Ru2NiAl2 intermetallic (I4mm), ε_[001] = +1.2%, uniaxial by PET-OMat-S (machine-learned potential) -> strain energy 0.682 meV atom⁻¹, uniaxial stress (+ tensile, − compressive) 1.440 GPa
magnesium silver platinum silicide (MgAgPt3Si) (R3m) by r²SCAN -> density of electronic states g(E) within roughly 0.2 eV on either side of the Fermi level 0.285 states/eV per atom
CsHgZnSe2 (Cmme) by HSE06 -> atomic volume 34 Å³ per atom
ordered NiGe0.4Si0.6 (P2/m), at a pressure of 4.5 GPa by r²SCAN -> density of electronic states g(E) within roughly 0.2 eV on either side of the Fermi level 0.368 states/eV per atom
Y3NbO7 (Pnma) by GGA-PBEsol -> theoretical density 5.477 g cm⁻³, ⟨d_NN⟩ 2.082 Å, unit-cell parameter a 7.346 Å, b 10.47 Å, lattice parameter c 7.435 Å, average distance from the Y site to the atoms in its nearest-neighbour shell 2.327 Å
lithium rhodium selenide (LiRhSe2) (P-3m1), at a pressure of 4 GPa by PBE0 -> theoretical band gap E_g 2.0 eV
TaPtSe4 (P-3m1) by HSE06+D3(BJ) -> theoretical band gap E_g 0.0 eV
vanadium telluride (V5Te8) (C2/m) by PET-OMat-S (machine-learned potential) -> atomic volume 25 Å³ per atom
BCFeSc (P4/nmm) by GGA-PBEsol -> theoretical band gap E_g 0.0 eV
CaAuBi intermetallic (P63mc), under biaxial strain of +3% in the (0001) plane by r²SCAN -> strain perpendicular to the (0001) plane -2.027 %
yttrium nickel thallium germanide (Y2Ni3TlGe4) (P-4m2) by BEEF-vdW (remark: doubtful: it includes the strain energy of another functional's geometry) -> formation energy per atom -0.4 eV/atom
SeO2 (P42/mbc), +6.75% shear strain between [110] and [001] by B3LYP -> theoretical band gap E_g 5.3 eV
Na2MgCdF6 (R3) by LDA (remark: doubtful: it includes the strain energy of another functional's geometry) -> formation energy per atom -3.1 eV/atom
Ca2NiCu3Ga4 intermetallic (P-4m2) by GGA-PBEsol (remark: doubtful) -> density of electronic states g(E) within roughly 0.2 eV on either side of the Fermi level 0.450 states/eV per atom
Zr4NiCu intermetallic (I422) by r²SCAN -> density of electronic states g(E) within roughly 0.2 eV on either side of the Fermi level 0.997 states/eV per atom
ordered TlAgSe0.5S0.5 (Ima2) by HSE06 -> theoretical band gap E_g 1.1 eV
Ru9Ir intermetallic (P-6m2) by PET-OMat-S (machine-learned potential) -> C44 150.0 GPa, Poisson's ratio ν_H in the Hill approximation 0.257, aggregate compressional wave velocity V_P 6.352 km/s, shear sound speed (polycrystalline) 3.634 km/s, θ_D from the mean sound velocity 500.6 K
UGa intermetallic (P-6m2) by PBEsol+SOC (remark: doubtful) -> net spin moment 0.0 μ_B/atom
scandium gallium tin oxide (Sc2Ga2SnO8) (C2/m) by GGA-PBEsol (remark: doubtful) -> harmonic average of the effective mass of holes over crystal directions 3.386 mₑ
Fe3Ni (P2/m) by HSE06 -> net spin moment 2.3 μ_B/atom
Ba2HfBiO6 (P-1), -2.4% biaxial strain in the (010) plane by r²SCAN -> density of electronic states g(E) within roughly 0.2 eV on either side of the Fermi level 0.238 states/eV per atom, mean biaxial stress (tension positive) -5.895 GPa
P3Sb (R3) by LDA -> formation energy per atom 0.1 eV/atom
Np3Se4 (I-43d) by r²SCAN -> density of electronic states g(E) within roughly 0.4 eV on either side of the Fermi level 0.691 states/eV per atom, spin polarization P close to the Fermi level 77.73 %, max. atomic spin moment m_s 4.101 Bohr magnetons
iron(II) sulfide (P63/mmc), with the lattice vectors of VS by vdW-DF2 -> density of electronic states g(E) within roughly 0.2 eV on either side of the Fermi level 1.222 states/eV per atom, average v_F 2.526 10⁵ m/s, spin polarization P close to the Fermi level -19.96 %, max. atomic spin moment m_s 2.310 Bohr magnetons [expt.: unstrained FeS (NiAs type, P63/mmc): ordered moment 4 μB (for Fe)]